First-principles data

gas-phase reaction RuHBr2 → RuBr + HBr by r²SCAN-D4//PBE0-D3(BJ) (remark: not checked against measurements; the saddle lies below the separated products) => one-step enthalpy of the transition state relative to the reactants at 298 K 163.6 kJ mol⁻¹
third transition state (TS3) on the pathway in which HF<sub>2</sub>⁻ attacks Ga(OH)<sub>2</sub>(H<sub>2</sub>O)-PH<sub>2</sub> (a cluster representing GaP) in water and cleaves its Ga–P bond, 3 further explicit waters, etchant at 1 mol/L, a path on which the metal first binds the new group; at this point: Ga-P breaks by ωB97M-V/SMD//B3LYP-D4 => Wiberg bond order (WBO) of the gallium–phosphorus bond to the leaving group 0.23, IAO partial charge of the central Ga 1.31 e, IAO-derived partial atomic charge on the P being displaced 0.13 e
reaction TaCp(CO)2* → Ta(CO)2* + (Cp)* on Al-terminated Al3Ta(110) by RPBE//rev-vdW-DF2 (remark: a much lower path may exist; DFT didn't follow the whole path) => activation energy from the adsorbed reactant 1.63 eV
In-Ga-Zn oxide (amorphous, 1:2:1 metal atomic ratio), O atom (neighbours Ga at 1.85 Å (which has 4 O), Ga at 1.88 Å (4 O), Zn at 2.05 Å (5 O); 2.89 Å from the defect) at an O vacancy holding one H (charge 0; as H on metal; the missing O was bonded to 1 In and 2 Ga; nearest metals In at 1.7 Å, Ga at 1.8 Å, In at 2.7 Å, Ga at 2.8 Å and Ga at 3.3 Å) by DFT (r2SCAN) (remark: not checked against measurements; a learned potential made the glass; it may ionize in a larger cell; this form is never the stable one in HSE06) => isotropic ¹⁷O hyperfine constant a<sub>iso</sub> -98.0 MHz, ¹⁷O hyperfine tensor eigenvalue closest to zero -87.0 MHz, ¹⁷O hyperfine coupling A<sub>yy</sub> (intermediate-magnitude principal value) -87.0 MHz, ¹⁷O hyperfine tensor eigenvalue of greatest magnitude -120 MHz
In-Ga-Zn oxide (amorphous, 2:1:1 metal atomic ratio), In atom (bonded to 5 O at 2.06 to 2.36 Å), defect-free quenched configuration #2 by LAK on r²SCAN geometries (remark: such values missed their lab check, which had only other elements; a learned potential made the glass) => ¹¹⁵In quadrupolar coupling constant C_Q 243 MHz
oxygen vacancy (V_O) in a-In<sub>2</sub>O<sub>3</sub>, S6 (180-atom structural model) by HSE06 (relaxed in HSE06) (remark: a learned potential made the glass; not checked against measurements; the RPA puts such levels lower in energy; corrected for the glass's own relaxation) => depth of the thermodynamic transition level ε(+2/0) below the CBM, using the most stable site for each charge -0.57 eV
an isolated pair of neutral Tl and Pb atoms, lowest electronic state found, classical scattering by the repulsive part of the potential, by centre-of-mass energy by scalar-relativistic CCSD(T) (remark: not checked against measurements) => diffusion cross section at 100 eV 6.34 Å², diffusion cross section at 300 eV 4.26 Å²
a Si dangling bond (backed by two Si and one O) near the interface of SiO2 on Si(001), 1.3 Å into the Si from interface 1 by DFT (r2SCAN) (remark: one site in one model; the same calculation in HSE06 failed its lab check) => defect level (+1/0) above E<sub>V</sub> of silicon 0.00 eV
Pbcn HfO<sub>2</sub> (111) slab in vacuum (5 cation layers), orientation given for a 4.9 × 5.7 × 5.2 Å bulk cell, uncapped film at its equilibrium in-plane lattice constants, areas referred to the as-cut film by r²SCAN+rVV10 (remark: not checked against measurements; the film left that phase as it relaxed, and what it became depends on the search) => avg. cation Bader charge, cation layer no. 1 from surface, avg. of both faces 2.62 e, avg. cation Bader charge, cation layer no. 2 from surface, avg. of both faces 2.65 e, avg. cation Bader charge, cation layer no. 3 from surface, avg. of both faces 2.65 e
LaPdCd2 (space group Cmcm), r2SCAN structure, axes a < c < b by r²SCAN + Boltzmann transport with a constant mean free path (remark: not checked against measurements) => three-axis average of the transverse orbital MR at a field-mean free path product of 100 T nm 2.8 %, three-axis average of the transverse orbital MR at a field-mean free path product of 1000 T nm 71 %, relative resistivity change from orbital motion in a longitudinal magnetic field, averaged over three axes at Bℓ = 100 T nm 1.3 %, relative resistivity change from orbital motion in a longitudinal magnetic field, averaged over three axes at Bℓ = 1000 T nm 24 %
clean Cu(111) surface, reaction CoCp2 → Co(C5H5)* + C5H5* (CoCp2 = bis(cyclopentadienyl)cobalt) at a full inhibitor layer of butanethiol (bound by BuSH → C4H9S* + ½ H2; 6.1 per nm²), A = 1.48 nm², P = 10 Pa by transition-state theory on r²SCAN+rVV10 (remark: not checked against measurements; a surface atom is drawn up, over an unknown barrier; from a constrained structure, not a true saddle; with estimated vibrations) => Arrhenius activation energy at 250 °C, relative to the adsorbed state 3.37 eV, log₁₀ of the Arrhenius prefactor for the surface reaction starting from the adsorbed state, in s⁻¹, at 250 °C 12.7, log10 k<sub>fwd</sub> (k<sub>fwd</sub> in s⁻¹, adsorbed reactant) at 250 °C -19.7, log10 of the fraction of impinging molecules that react at 250 °C -34.1
gaseous CuCp(OH2), name: aqua(cyclopentadienyl)copper by PBE0-D3(BJ)//ωB97X-D3(BJ) (remark: not checked against measurements) => vertical IP 6.87 eV, adiabatic ionization energy (rearranged cation) 6.68 eV, EA_v 0.31 eV, adiabatic electron affinity (AEA) with the anion as a loose complex of fragments 0.39 eV, vertical photodetachment energy of the anion (loosely associated fragments) 1.61 eV
single gas-phase pair of neutral Sb and Ta atoms, zero of energy at infinitely separated atoms, lowest electronic state obtained by scalar-relativistic r²SCAN (remark: not checked against measurements) => pair potential V(r) at r = 0.4 Å 8181.2 eV, pair potential V(r) at r = 0.45 Å 5636.8 eV, pair potential V(r) at r = 0.5 Å 4005.8 eV, pair potential V(r) at r = 0.6 Å 2177.7 eV, pair potential V(r) at r = 0.7 Å 1245.1 eV, pair potential V(r) at r = 0.8 Å 732.3 eV
beta-silicon nitride (space group P6<sub>3</sub>/m, no. 176), Mg<sub>Si</sub>-Si<sub>N</sub>, charge 0, Cs symmetry, local vibrational mode: the only one, mostly of atoms other than the defect's Si, in a phonon gap by DFT (r2SCAN) (remark: its lab check passed, but had no case like this) => harmonic wavenumber shift Δν for ¹⁵N-for-¹⁴N substitution at one nitrogen atom 1.87 Å from the defect's silicon -8.4 1/cm
Ru(0001) with adsorbed CH<sub>2</sub>C(O)CHCO by rev-vdW-DF2 => smallest bond length between C of the adsorbate and Ru of the surface 2.09 angstrom, smallest bond length between O of the adsorbate and Ru of the surface 2.02 angstrom, longest C–H bond in the adsorbed species 1.10 angstrom, maximum C-C bond length within the adsorbate 1.46 angstrom, longest C–O bond in the adsorbed species 1.32 angstrom
single gas-phase pair of neutral Te and La atoms, lowest of the calculated electronic states by scalar-relativistic r²SCAN => energy of the next electron configuration found above the lowest at 2.2 Å separation 0.57 eV, energy of the next electron configuration found above the lowest at 2.4 Å separation 0.49 eV
hydroxylated ZrO<sub>2</sub>(-111) in the monoclinic phase, with 4.5 bridging OH/nm², reaction O-[C3H9Si]* + MoO2Cl2 → O-MoO2Cl* + [C3H9Si]Cl at a full inhibitor layer of (dimethylamino)trimethylsilane (bound by SiMe3(NMe2) + H* → SiC3H9* + C2H7N; 3.0 per nm²), less one molecule per cell,, A = 1.33 nm², P = 10 Pa by transition-state theory on HSE06-D3(BJ)//r²SCAN+rVV10 (remark: not checked against measurements; with estimated vibrations) => log10 k<sub>fwd</sub> (k<sub>fwd</sub> in s⁻¹, adsorbed reactant) at 400 °C 0.7
organosilicate glass (SiCOH) with one methyl group to three Si (modelled as Si30C10O55H30), reaction Si-O + HF → Si-F + H-O of one molecule with one Si-O bond, at one 1.62 Å bond picked as typical, with the attacked Si bonded to 4 O, and the leaving O to 2 Si at an angle of 132° to the bond by transition-state theory on r²SCAN+rVV10 (remark: not checked against measurements; the glass is a bond-switching model; the highest of 2 saddles; no tunnelling or back reaction) => log10 of the pre-exponential factor in s⁻¹ at 25 °C, including the zero-point contribution 12.5, log₁₀ k (k in s⁻¹, from the reactant complex, 400 °C) 1.0, log10 of the number of reactions per bond per second at 400 °C when equilibrated with the gas at 1 bar -2.2, log10 of the pre-exponential factor in s⁻¹ at 400 °C, including the zero-point contribution 11.9, log₁₀ k (k in s⁻¹, from the reactant complex, 900 °C) 5.4, log10 of the number of reactions per bond per second at 900 °C when equilibrated with the gas at 1 bar 1.0
bare Mo(110), (diethylamino)trimethylsilane adsorbed, 1.12 nm² cell by transition-state theory on rev-vdW-DF2//r²SCAN+rVV10 (remark: this method missed its lab check on desorption) => Arrhenius activation energy of molecular desorption at 250 °C 0.93 eV, log10(k<sub>des</sub>/s⁻¹) for molecular desorption at 150 °C 7.9, log10(k<sub>des</sub>/s⁻¹) for molecular desorption at 250 °C 10.0, log10(k<sub>des</sub>/s⁻¹) for molecular desorption at 350 °C 11.4, log10(k<sub>des</sub>/s⁻¹) for molecular desorption at 450 °C 12.4
In-Ga-Zn oxide (amorphous, 2:2:1 metal atomic ratio), O atom (neighbours Ga at 1.84 Å (which has 4 O), Zn at 1.88 Å (4 O), In at 2.13 Å (5 O); 3.94 Å from the defect) at interstitial H (charge -1; as H on metal; nearest metals Zn at 1.7 Å, Ga at 1.7 Å, Ga at 3.1 Å, Ga at 3.4 Å and Zn at 3.5 Å) by r²SCAN ΔSCF (remark: not checked against measurements; a learned potential made the glass; usually not the lowest form at this charge; without the cell's charged background, about 0.2 eV higher per unit of positive charge) => core-electron binding energy shift ΔCEBE of O 1s from the O mean in the defect-free film -0.16 eV
ordered GeSe<sub>0.75</sub>S<sub>0.25</sub> (space group P-1, no. 2), Cu<sub>i</sub>, ordered compound, μ<sub>i</sub> set to the pure elements by rev-vdW-DF2 with HSE06 band edges (remark: a lower state may be missing; not checked against measurements) => formation energy ΔE<sub>f</sub> with the Fermi level at the center of the bandgap 0.78 eV, energetically most favorable charge state, Fermi level halfway between VBM and CBM 1 e
polar orthorhombic (Pca21) Hf<sub>0.5</sub>Zr<sub>0.5</sub>O<sub>2</sub>, biaxially strained (+2%) (111) film, single Hf<sub>16</sub>Zr<sub>16</sub>O<sub>64</sub> SQS, coherent polarization reversal by exchange of the polar and nonpolar spacer layers by DFT (PBEsol) (remark: not checked against measurements) => spontaneous polarization P<sub>s</sub> (half the switched charge along c) 49.2 μC/cm2
dissociative (e,2e) reaction of gas-phase RhOI<sub>2</sub> leading to neutral RhI<sub>2</sub> and the O⁺ ion by ωB97M-V//ωB97X-D3(BJ) (remark: not checked against measurements; a ground state's spin is unsure) => 0 K thermochemical threshold energy 17.09 eV
reaction C6H6* → cyclo[CCHCHCHCHCH]* + H* on N/Ti-terminated TiN(100) by harmonic transition-state theory on optB88-vdW//rev-vdW-DF2 (remark: the same calculation in rev-vdW-DF2 missed its lab check on barriers) => log10 of the forward rate constant in s⁻¹ at 200 °C -3.6, log10 of the forward rate constant in s⁻¹ at 300 °C -0.8, log10 of the forward rate constant in s⁻¹ at 400 °C 1.2, log10(k<sub>rev</sub>/s⁻¹) at 300 °C, per site at unit coverages 7.3, common logarithm of the reaction probability per molecule striking the surface from the gas at 300 °C -9.7